We ran r²SCAN+rVV10 shifted to the HSE06 gap on trigonal TcTlNaBr6 in P-31c and found that its refractive index at long wavelengths is 2.18, its electronic permittivity is 4.76, its refractive index at 589 nm is 2.54, its birefringence at long wavelengths is 0.029, its birefringence at 589 nm is 0.076 and its onset of direct absorption at 1 per μm is 2.21 eV.

When tetragonal Eu2Li6P5 in I4/mmm is calculated with r²SCAN, the interband ε2 (0.5 eV) is 11, the interband ε2 (0.75 eV) is 5.7, the interband ε2 (1 eV) is 7.1, the interband ε2 (1.25 eV) is 4.3, the interband ε2 (1.5 eV) is 3.7 and the interband ε2 (2 eV) is 3.5.

When orthorhombic Ru2ThB2 in Fddd is calculated with r²SCAN, the formation energy is -0.64 eV/atom.

We ran r²SCAN on CaAgAs in P4/nmm and found that its mean Bader basin volume (Ca) is 14.2 Å³, its mean Bader basin volume (Ag) is 19.4 Å³ and its mean Bader basin volume (As) is 32.1 Å³.